{"formula": "tetragonal NaAu2Zn9", "sg": "I41/amd, No. 141", "xc": "DFT-r2SCAN", "formation energy [eV per atom]": -0.16}
{"formula": "CaAg2Te2", "sg": "P-3m1", "xc": "a search for surface states (r²SCAN+rVV10)", "calculated Eg(surface, semilocal) [eV]": 1.44}
{"formula": "1T-NbTe2", "xc": "r²SCAN+rVV10", "E_exf [meV/Å^2]": 24.26}
{"formula": "Sr5Ge3", "sg": "I4/mcm", "xc": "DFT-r2SCAN", "K0 [GPa]": 32}
{"formula": "rhombohedral In3Se4", "sg": "R-3m, No. 166", "case": "(0001) slab", "xc": "r²SCAN+rVV10", "E_vac − EF [eV]": 4.19}
{"formula": "STAS (Sr3Al3TaSi2O14)", "xc": "DFT-r2SCAN", "volume [Å^3/atom]": 12.8}
{"formula": "K2ZnSe2", "sg": "Ibam", "xc": "r²SCAN+rVV10", "formation energy [eV per atom]": -1.23}
{"formula": "monoclinic LaP5", "sg": "P21/m, No. 11", "xc": "DFT-r2SCAN", "magnetic moment [μB per atom]": 0.00}
{"formula": "cubic MgPd2Sb", "sg": "Fm-3m, No. 225", "case": "(110) slab", "xc": "r²SCAN+rVV10", "specific surface energy [J/m^2]": 1.01}
{"formula": "BaAs2O6", "sg": "C2/c", "case": "(110) surface", "xc": "r²SCAN+rVV10", "remark": "about 1.1 eV more on a face of like energy", "χ (semilocal DFT) [eV]": 2.65, "ionization potential (semilocal DFT) [eV]": 6.48}
{"formula": "tetragonal CaMnC", "sg": "P42/nnm, No. 134", "xc": "r²SCAN+rVV10", "K0 [GPa]": 73}
{"formula": "tetragonal Th2In", "sg": "I4/mcm, No. 140", "case": "(312) slab", "xc": "r²SCAN+rVV10", "specific surface energy [J/m^2]": 1.36}